According to r2SCAN+rVV10, the reaction Al(CH3)3(g) → Al(CH3)2* + CH3* (dissociative adsorption; Al(CH3)2 goes to the As atom and CH3 to the Ga atom) at two bonded surface atoms (bare Ga and bare As) on clean GaAs(111)A-2×2 (1.66 nm² cell) has a product-state bond length of the newly formed Al–As bond of 2.52 Å and a product-state bond length of the newly formed C–Ga bond of 1.98 Å.